compound  case  functional  remark  result
reaction AlH3(N(CH3)3)* → AlH2(N(CH3)3)* + H* on Al-terminated θ-CuAl2(001) precovered with 6.2 I per nm²  1.46 nm² of surface per periodic cell  RPBE//rev-vdW-DF2  it binds differently on the clean surface  ΔETS relative to the clean surface (gas-phase reference for both) 1.28 eV
3C-SiC  substitutional manganese impurity at the silicon site, N↑ − N↓ equivalent to 2 μB at q = +1 and 3 μB at q = 0  DD-r2SCAN  such barriers missed their lab check, and real ones can be far lower  nonradiative electron capture barrier in the Marcus approximation, charge state +1 before capture 0.60 eV; Eb,p (classical, CC diagram, q = 0 before capture) 0.99 eV; hole capture barrier from Marcus theory (initial charge state 0) 0.61 eV
inward diffusion of N at the Sc-terminated ScSi(010) surface  axes c < a < b, 1.7 N atoms/nm², from its most stable site up to 2.15 Å deep to that 2.15 to 4.3 Å deep  RPBE on rescaled rev-vdW-DF2 geometries  not checked against measurements; not the effective barrier, as the route passes a lower minimum that would trap the atom  saddle-point energy relative to the initial site, ZPE not included 0.45 eV
bare Ir(111)  ordered monolayer of the thiol C11H22S (R-SH → RS* + ½ H2, R = undec-10-enyl), 5.24 molecules per nm², 1 per cell  rev-vdW-DF2  this kind of calculation missed its lab check  monolayer thickness d between the uppermost atoms of the uncoated substrate and of the molecules, neglecting H 15.3 angstrom